First-principles data

According to DFT (r2SCAN), Hf9W4As (space group P6_3/mmc, hexagonal) has a formation energy of -0.28 eV per atom. According to hybrid DFT (HSE06), HfSi2O6 (space group C2/c) has a calculated band gap of 7.44 eV. According to PBEsol+DMFT at 600 K with a fixed double counting, paramagnetic, LaRhAl (space group Pnma) has a paramagnet's gap by DMFT of 0.0 eV, a mass enhancement by DMFT of 1.03, an electronic heat capacity coefficient γ by DMFT, per formula unit of 4.2 mJ/(mol K²), a largest instantaneous local moment along one axis by DMFT of 1.18 μB and a paramagnet's largest lasting local moment along one axis by DMFT of 0.00 μB. At the DFT (r2SCAN) level, Rb2KAlO3 (space group C2/m) shows a volume of 18.7 Å³ per atom. According to DFT (r2SCAN), Co6Sn2B (space group Fm-3m, cubic) has a formation energy of 0.09 eV per atom. According to DFT (r2SCAN), Ca3AsN (space group Pnma) has a magnetic moment of 0.00 μB per atom. At the DFT (r2SCAN) level, B19 MoRh shows a bulk modulus of 287 GPa. At the DFT (r2SCAN) level, quadruple perovskite CaCu3Mn4O12 (space group Im-3, cubic) shows a magnetic moment of 0.45 μB per atom.